Calculated properties

| Formula | Space group | Case | Method | Remark | Result |
|---|---|---|---|---|---|
| Sc$_3$SiS$_2$ | C2/m | In on the Sc site (site 1 of 2), 1 of 15 replaced | DFT (PBEsol) | - | density of states within about 0.4 eV of the Fermi energy 0.350 states/eV per atom |
| CoAu$_5$ | P4/mmm | - | SevenNet-l3i5 (machine-learned potential) | without LO-TO splitting | highest phonon wavenumber at q = 0 (without LO–TO splitting) 185 1/cm |
| La$_2$Cu$_2$O$_5$ | P4$_2$/m | Ba on the La site, 1 of 8 replaced | r2SCAN meta-GGA | - | density of states within about 0.4 eV of the Fermi energy 0.362 states/eV per atom |
| CaPdIn$_2$ | - | (001)-cut slab, thickness: approx. 8 Å | PBEsol+DMFT | - | maximum dynamically screened moment of a d shell in the paramagnetic state 0.000 μ_B; maximum short-time (τ = 0) d-shell moment 0.613 μ_B; QP mass enhancement 1.002 |